When the (100) surface plane of magnesium cadmium oxide MgCd4O5 (I-4) (7.8 Å film) is calculated with mTASK, the ionization potential (IP) is 5.1 eV.

We ran MS-PBEl on a 2D sheet of zirconium sulfide ZrS3 (P21/m) (1 layer) and found that its ionization potential (IP) is 6.1 eV.

We ran HSE06 on the (010) surface plane of cesium sodium vanadium oxide Cs2NaVO4 (P21/m) (15.3 Å film) and found that its ionization potential (IP) is 6.0 eV.

We ran PBEsol+U on the (101) surface of tetragonal scheelite BiVO4 (I41/a) (14.0 Å film) and found that its ionization potential (IP) is 6.0 eV.

When a 2D sheet of tin sulfide SnS (Cmc21) (1 layer) is calculated with HSE06, the ionization potential (IP) is 5.1 eV. In the lab, SnS (Pnma) shows an ionisation energy of 4.71 eV (single crystal, 300 K, XPS).

When the (001) surface plane of calcium platinum hydride CaPtH4 (Immm) (10.2 Å film) is calculated with PBEsol, the ionization potential (IP) is 6.1 eV.

We ran HSE06 on a neutral P vacancy defect (VP) in a sheet of CaPS3 (40-atom cell) (remark: doubtful) and found that its ionization potential (IP) is 5.0 eV.

We ran HSEsol on an AgHgSI(010) slab (P212121) (3.8 Å film) and found that its ionization potential (IP) is 6.4 eV.

When an alpha-quartz GeO2(10-11) slab (3.4 Å film) is calculated with AM05, the ionization potential (IP) is 6.4 eV.

When the (11-20) surface plane of zinc selenide ZnSe (R3m) (4.0 Å film) is calculated with PBEsol, the ionization potential (IP) is 6.0 eV. When ZnSe (F-43m) is measured, the ionisation energy is 6.82 eV (vacuum-cleaved surface).

We ran r2SCAN on the (010) surface plane of cadmium zinc oxide CdZnO2 (Pna21) (13.7 Å film) and found that its ionization potential (IP) is 6.0 eV.

When an InGa3N2As2(11-20) slab (P3m1) (7.2 Å film) is calculated with HSE06, the ionization potential (IP) is 5.2 eV.

We ran vdW-DF3-opt1 on the (110) surface plane of mercury zinc oxide HgZnO2 (I-42d) (5.3 Å film) and found that its ionization potential (IP) is 6.3 eV.

We ran rev-vdW-DF2 on a LaCN2F(110) slab (P21/m) (12.6 Å film) and found that its ionization potential (IP) is 5.5 eV.

We ran HSE06 on the (0001) surface plane of strontium arsenide Sr3As2 (P-3m1) (6.7 Å film) and found that its ionization potential (IP) is 3.2 eV.

When a BaSF(100) slab (C2/m) (5.9 Å film) is calculated with HSE12s, the ionization potential (IP) is 4.0 eV.